Q: What does HSE give for KTlHfF<sub>6</sub> (P-31c)?
A: The calculated smallest direct band-gap energy E<sub>g</sub>,dir is 6.04 eV, the calculated band gap including spin-orbit coupling is 5.83 eV and the calculated smallest direct gap including spin–orbit coupling (SOC) is 5.83 eV.